With r2SCAN, we obtain for tetragonal HfGeO$_4$ (hafnium germanate) [I4$_1$/amd, #141] a density of 7.52 g/cm³, an energy above competing phases of 24 meV/atom and a cohesive energy of 6.40 eV/atom.
Calculations on VNiAs [Pnma] with r2SCAN yield a density of 7.72 g/cm³, an energy above competing phases of -22 meV/atom, a cohesive energy of 4.57 eV/atom and a states at Fermi level of 0.41 per eV per atom.
With r2SCAN, we obtain for cubic Cu$_{15}$Be [Im$\bar{3}$m, #229] a formation energy of 0.00 eV/atom.
With r2SCAN, we obtain for the (21$\bar{3}$1) surface of CaCu5-type YNi$_5$ a surface energy of 2.15 J/m2.
With r²SCAN+rVV10, we obtain for monoclinic RuVTe$_3$ [P2$_1$/m, #11] a net moment per magnetic atom with spins free to turn of 0.00 μB.
With r2SCAN, we obtain for NaAgF4 [I4/mcm] a formation energy of -1.91 eV/atom.
Experimentally, Al2O3 (R-3c) has a band gap of 8.7 eV (hR10, ceramic, >99% purity). Calculations on alpha-alumina [R$\bar{3}$c, #167] with HSE06 yield a theoretical least direct gap of 8.14 eV.
With HSE06, we obtain for monoclinic KScP$_2$O$_7$ (potassium scandium diphosphate) [P2$_1$/c, #14] a theoretical least direct gap of 7.13 eV.
Calculations on the Nd-Ni-Cd compound NdNi₂Cd₂₀ [Fd3̄m] with r²SCAN+DMFT at 600 K with a fixed double counting, paramagnetic (remark: 4f levels left out; 4f moments left out) yield a paramagnet's gap by DMFT of 0.0 eV, a mass enhancement by DMFT of 1.05, an electronic heat capacity coefficient γ by DMFT, per formula unit of 19.8 mJ/(mol K²), a largest instantaneous local moment along one axis by DMFT of 0.86 μB and a paramagnet's largest lasting local moment along one axis by DMFT of 0.05 μB.
With HSE06, we obtain for wurtz-stannite copper zinc silicon sulfide a magnetic moment of 0.00 μB/atom.
With the RPA on formation and cohesion (on r²SCAN's orbitals), we obtain for Cu2BeSnS4 [I-4] a cohesive energy by the RPA of 3.67 eV per atom.
Calculations on trigonal CaBPO$_5$ (calcium borophosphate) [P3$_1$21, #152] with r2SCAN yield a formation energy of -2.87 eV/atom.
With r²SCAN, Reuss's bound at 300 K, we obtain for Y2GeP [Cmcm] a Reuss bulk modulus at 300 K by r2SCAN of 81.9 GPa.
With r2SCAN, we obtain for trigonal Hf$_4$NbSn$_3$ [P$\bar{3}$1m, #162] a shear modulus of 47 GPa and a Young's modulus of 126 GPa.
With r2SCAN, we obtain for orthorhombic CaTi$_2$O$_4$ [Cmcm, #63] a formation energy of -3.23 eV/atom.
Calculations on cubic Pb$_7$SiTe$_8$ [Fm$\bar{3}$m, #225] with r²SCAN+rVV10 yield a bulk modulus of 46 GPa.
With HSE06, we obtain for cubic PbMnF$_6$ [Fm$\bar{3}$m, #225] a theoretical band gap of 3.95 eV.
With HSE06, we obtain for orthorhombic Cd$_2$ZnSe$_2$S [Cmc2$_1$, #36] a theoretical least direct gap of 2.02 eV and a theoretical band gap with spin-orbit coupling of 1.94 eV.
Calculations on the (20-1) surface of Ca2AuSi2 [C2/m] with r2SCAN yield a work function of 2.86 eV.
Calculations on cubic MnCoRhGa [F$\bar{4}$3m, #216] with r2SCAN yield a formation energy of -0.43 eV/atom.
With r2SCAN, we obtain for the (001) surface of orthorhombic BaGdCuTe$_3$ [Cmcm, #63] a surface energy of 0.45 J/m2.
Calculations on AlTi4N3 [P63/mmc] with r2SCAN yield a logarithmic mean energy of the phonons that couple in r2SCAN of 36.3 meV and a product of λ and the phonons' mean square energy in r2SCAN of 240 meV².
Calculations on orthorhombic CuP$_4$Se$_4$I [Cmce, #64] with r²SCAN+rVV10 yield a bulk modulus of 15 GPa.
With r²SCAN+U, we obtain for orthorhombic MgFe$_2$O(PO$_4$)$_2$ [Pnma, #62] a density of 3.57 g/cm³ and an energy above competing phases of 41 meV/atom.
With r2SCAN, we obtain for NaAg4F5 [I4/m] a magnetic moment of 0.00 μB/atom.
With r2SCAN, we obtain for HfSbTe [P4/nmm] a formation energy of -0.52 eV/atom.
Calculations on rhombohedral SrPb$_2$SnTe$_4$ [R$\bar{3}$m, #166] with r2SCAN yield a density of 6.69 g/cm³, an energy above competing phases of 21 meV/atom and a cohesive energy of 3.28 eV/atom.
Calculations on monoclinic CrTiO$_4$ [P2$_1$/c, #14] (start: HSE06) with spin-polarised G0W0@HSE06 yield a margin from the conduction edge up to the lowest empty d level by G0W0 from HSE06 of 0.00 eV.
Calculations on orthorhombic SrCu$_3$Ga$_2$ [Cmmm, #65] with derived from r²SCAN and from the RPA on formation and cohesion (on r²SCAN's orbitals) yield an excess of the RPA's formation energy over the functional's of -0.003 eV per atom.
Calculations on Zr2Ni3Ga5 [Cmc21] with r2SCAN yield a magnetic moment of 0.00 μB/atom.
Calculations on tetragonal Y$_2$Ni$_2$Ga$_7$Ge [I4mm, #107] with PBEsol+DMFT at 600 K with a fixed double counting, paramagnetic yield a paramagnet's gap by DMFT of 0.0 eV, a mass enhancement by DMFT of 1.05, an electronic heat capacity coefficient γ by DMFT, per formula unit of 11.3 mJ/(mol K²), a largest instantaneous local moment along one axis by DMFT of 0.98 μB and a paramagnet's largest lasting local moment along one axis by DMFT of 0.03 μB.
With r2SCAN, we obtain for hexagonal Zr$_5$Sn$_3$S [P6$_3$/mcm, #193] a tensile strain at the peak stress of 24 % and an ideal tensile strength along c of 16.9 GPa.